Simulation summary

* ordered Sc₀.₆₂₅Al₀.₃₇₅N (space group No. 99), neutral Oᵢ, 32-atom cell, from the pure elements: PBEsol ΔE_f -0.2 eV